tetragonal EuCrO4 [#141] by r2SCAN => mean Bader charge (Eu) 1.96 e, mean Bader charge (Cr) 2.14 e, mean Bader charge (O) -1.03 e
monoclinic Tl2CaMgCl6 [#12] by r²SCAN+rVV10 => mean Bader charge (Tl) 0.78 e, mean Bader charge (Ca) 1.59 e, mean Bader charge (Mg) 1.75 e, mean Bader charge (Cl) -0.82 e
tetragonal MgPd5In4 [#123] by r2SCAN => mean Bader charge (Mg) 1.59 e, mean Bader charge (Pd) -0.80 e, mean Bader charge (In) 0.60 e
TlSmW2O8 [C2/c] by r2SCAN => mean Bader charge (Tl) 0.85 e, mean Bader charge (Sm) 2.30 e, mean Bader charge (W) 3.07 e, mean Bader charge (O) -1.16 e
tetragonal Al2SbP [#115] by r²SCAN+rVV10 => mean Bader charge (Al) 2.02 e, mean Bader charge (Sb) -1.89 e, mean Bader charge (P) -2.14 e
Zr2Cu2Si2AsP [P4mm] by r2SCAN => mean Bader charge (Zr) 1.61 e, mean Bader charge (Cu) 0.15 e, mean Bader charge (Si) -0.61 e, mean Bader charge (As) -1.10 e, mean Bader charge (P) -1.19 e
monoclinic C10H7N5O2 [#9] by r²SCAN+rVV10 => mean Bader charge (C) 0.32 e, mean Bader charge (H) 0.23 e, mean Bader charge (O) -0.50 e, mean Bader charge (N) -0.76 e
Tl2W2O7 [P21/c] by r2SCAN => mean Bader charge (Tl) 0.84 e, mean Bader charge (W) 3.09 e, mean Bader charge (O) -1.12 e
Hf2Ir3Si [R-3m] by r2SCAN => mean Bader charge (Hf) 1.75 e, mean Bader charge (Ir) -1.44 e, mean Bader charge (Si) 0.83 e
Ba2IrBiN [P4/mmm] by r²SCAN+rVV10 => mean Bader charge (Ba) 1.30 e, mean Bader charge (Ir) -0.14 e, mean Bader charge (Bi) -1.22 e, mean Bader charge (N) -1.23 e
triclinic C22H28N2NiO10 [#2] by r²SCAN+rVV10 => mean Bader charge (N) -1.29 e, mean Bader charge (H) 0.27 e, mean Bader charge (Ni) 1.32 e, mean Bader charge (C) 0.28 e, mean Bader charge (O) -1.25 e
Fe3Ni2 [Immm] by r2SCAN => mean Bader charge (Fe) 0.24 e, mean Bader charge (Ni) -0.36 e
orthorhombic VPdPt [#63] by r2SCAN => mean Bader charge (V) 1.18 e, mean Bader charge (Pd) -0.21 e, mean Bader charge (Pt) -0.97 e
orthorhombic K3GdGe3O8(OH)2 [#62] by r2SCAN => mean Bader charge (K) 0.88 e, mean Bader charge (Gd) 2.24 e, mean Bader charge (Ge) 2.43 e, mean Bader charge (O) -1.34 e, mean Bader charge (H) 0.62 e
hexagonal Y4InN3 [#194] by r2SCAN => mean Bader charge (Y) 1.81 e, mean Bader charge (In) -1.22 e, mean Bader charge (N) -2.00 e
monoclinic MgNi(TeO3)2 [#15] by r²SCAN+U => mean Bader charge (Mg) 1.76 e, mean Bader charge (Ni) 1.37 e, mean Bader charge (Te) 2.32 e, mean Bader charge (O) -1.29 e